α-cristobalite SiO2(101) terminated by 4.9 non-geminal single silanol groups per nm², reaction O-H* + SiMe3(OEt) → O-SiMe3* + EtOH (first ligand exchange), 1.63 nm² supercell by r2SCAN+rVV10 (remark: not checked against measurements) → adsorption energy before reaction (negative if bound) -0.87 eV, reaction energy (from the separated reactants to the separated products) -0.43 eV, reaction energy (from the separated reactants to the adsorbed products, before desorption) -1.32 eV, desorption energy of the gaseous product 0.89 eV
dissociative electron attachment to gas-phase CF3SO3H forming CF3⁻ and SO2(OH), parent molecule: trifluoromethanesulfonic acid by r2SCAN-D4//ωB97X-D3(BJ) (remark: not checked against measurements) → thermochemical threshold energy at 0 K 1.09 eV
a free-standing (001) film of 6 cation layers cut from polar orthorhombic (Pca21) ZrO2, polar axis c, 1×2 cell, with 2 × (OH⁻ added on the positive face and H⁺ added on the negative face), doped with 1 Al for Zr and 1 interstitial H per 53 Å² cell, dopants in the middle layers by one-shot HSE06 on r2SCAN+rVV10 orbitals and geometries (remark: not checked against measurements) → solution energy (taking up corundum and H2O and giving off monoclinic ZrO2) 0.674 eV per Al
non-crystalline Si3N4 with 4.3 surface NH2 and 4.3 surface NH per square nanometer, tris(acetylacetonato)ruthenium adsorbed, surface cell area 2.33 nm² by r2SCAN+rVV10 (remark: one patch of a glass that a learned potential made; the slab has a lower form) → shortest distance from the molecule's O to the surface's H 2.14 Å, net Bader charge of the adsorbed molecule -0.03 e